{"compound": "12.5 cat.% V-doped tetragonal HfO2 (P42/nmc) with compensating vacancies on 3.12% of cation sites", "system": "stress-free, one quasi-random Hf27V4O64 cell", "method": "r2SCAN+rVV10", "remark": "not checked against measurements; the tetragonal cell is distorted, and is tetragonal only on average", "arithmetic mean of the Voigt and Reuss bulk moduli [GPa]": 182, "shear modulus G (VRH) [GPa]": 58}
{"compound": "Y–Ti co-doped polar o-phase HfO2 (Pca2_1) with Y on 12.5% and Ti on 6.25% of cation sites, compensated by vacancies on 3.12% of O sites", "system": "stress-free, one quasi-random Hf26Y4Ti2O62 cell", "method": "PBEsol", "remark": "not checked against measurements; the polar phase is strongly distorted", "arithmetic mean of the Voigt and Reuss bulk moduli [GPa]": 209, "shear modulus G (VRH) [GPa]": 91}